Calculated properties

Compound	Space group	Case	Theory	Remark	Result
Si (Fd-3m) with In on 0.781% of the Si sites (3.9×10²⁰ cm⁻³)	-	periodic array of neutral dopants, at the undoped r2SCAN lattice, no spin-orbit coupling	HSE06 on r²SCAN geometries	not checked against measurements	number of mobile holes per impurity atom 1; calculated undoped host band gap 1.143 eV
amorphous oxide with a metal composition of In:Ga:Zn = 2:1:3	-	H atom (of a hydroxyl; nearest O at 0.985 and 2.54 Å; its O has Zn at 2.06 Å (which has 4 O), In at 2.17 Å (5 O), In at 2.50 Å (6 O); H at 1.62 Å) at two interstitial H from a split H2 (charge 0; as one H on metal and a hydroxyl; the metals nearest to either H are Zn at 1.7 Å, Zn at 1.8 Å, Zn at 2.2 Å, In at 2.6 Å and In at 2.8 Å)	HSE06 on r²SCAN geometries	such values missed their lab check, which had only other elements; a learned potential made the glass	²H quadrupole coupling constant C_Q 0.243 MHz; quadrupolar asymmetry 0.07
Ta2AlC	P63/mmc	niobium diffusing by the vacancy mechanism, on Al's site, paired with a vacancy of Al	RPBE on r²SCAN geometries	the same calculation in r2SCAN missed its lab check	extrinsic diffusion activation energy (fixed vacancy concentration) 1.28 eV
reactant-complex minimum on the gas-phase potential energy surface for the oxidative addition PtCl2(CO) + H2S → PtH(SH)Cl2(CO)	-	singlet	ωB97M-V//ωB97X-D3(BJ)	not checked against measurements	H_rel (298 K, separated reactants as zero) -147.3 kJ mol⁻¹
α-cristobalite SiO2(101) with 2.4 OSiMe3 and 2.4 OH per nm²	-	band of the Si-O stretch of OH bonded to Si (one mode per cell) at the reacting site after the step O-H* + HfCl4 → O-HfCl3* + HCl, 1.6 nm² cell	rev-vdW-DF2	one of several forms of this termination; the product may have lower forms	mean length of the bonds involved in the stretch 1.632 Å
amorphous indium-gallium oxide (1:1 In:Ga)	-	Ga atom (bonded to 5 O at 1.86 to 2.08 Å), defect-free, quenched sample 8	LAK on r²SCAN geometries	such values missed their lab check; a learned potential made the glass	⁷¹Ga quadrupole coupling constant (C_Q) -19.9 MHz
amorphous indium-gallium oxide (1:2 In:Ga)	-	Ga atom (with a share of the trapped electrons; neighbours O at 1.88, 1.88 and 1.89 Å; nearest metal In at 2.61 Å; 3.06 Å from the defect) at interstitial H (charge -1; as a hydroxyl; nearest metals Ga at 2.3 Å, In at 2.5 Å, In at 2.5 Å, In at 2.8 Å and Ga at 3.1 Å)	DFT (r2SCAN)	a learned potential made the glass; metals trap two of the electrons, and in HSE06 such forms are almost never as stable as charge +1; includes a lasting rearrangement of the glass	change in s-orbital occupation in the atomic sphere relative to the same atom in the defect-free structure 0.05
polar o-phase (Pca21) ZrO2 (011) film with 8 layers of metal ions and vacuum on both sides	-	polar axis c, with 3 × (O added as a peroxide) on each face per 38 Å² cell	r²SCAN+rVV10	not checked against measurements; the bare film is only metastable	ionisation energy minus that of the adsorbate-free film (taken from the bulk valence band edge, mean of both sides) 2.08 eV